Simulation summary

| formula | space group | method | absorption cross section per unit volume of a small sphere in water from 400 to 700 nm [μm²/μm³] | absorption cross section per unit volume of a small sphere in water from 700 to 1350 nm [μm²/μm³] |
|---|---|---|---|---|
| Sr2ZnIn3 | Cm | DFT-r2SCAN | 13 | 4.4 |